Calculated properties

When Ba3InP3 [Cmce] is calculated with r²SCAN+rVV10, the electron band mass is 0.65 m_0.
When Na3SmMn3O3(AsO4)3 [P63/m, hexagonal] is calculated with r²SCAN+U, the electron band mass is 2.80 m_0.
We ran r²SCAN+rVV10 on C6H2F4 (tetrafluorobenzene) [P21/c, monoclinic] and found that its electron band mass is 3.10 m_0.
When Al2S3 [Cc] is calculated with r2SCAN, the electron band mass is 0.44 m_0.
We ran r²SCAN+U on Bi2ZnFeO6 [R3, rhombohedral] and found that its electron band mass is 4.30 m_0.
We ran r2SCAN on Y3RuO7 [Amm2, orthorhombic] and found that its electron band mass is 0.96 m_0.
When K3SeBrF6 [P4/mbm, tetragonal] is calculated with r2SCAN, the electron band mass is 2.80 m_0.
When C5H2F4N2 [P21/c, monoclinic] is calculated with r²SCAN+rVV10, the electron band mass is 5.00 m_0.
We ran r²SCAN+rVV10 on arsenolite (arsenic(III) oxide) [Fd-3m, cubic] and found that its electron band mass is 1.60 m_0.
When C8H5F6NO4S2 [Fdd2, orthorhombic] is calculated with r²SCAN+rVV10, the electron band mass is 5.20 m_0.
We ran r²SCAN+rVV10 on ordered Ba2AsBr0.75Cl0.25 [R-3m, rhombohedral] and found that its electron band mass is 0.47 m_0.
We ran r²SCAN+U on TlHg2UBr6 [Fm-3m] and found that its electron band mass is 16.00 m_0.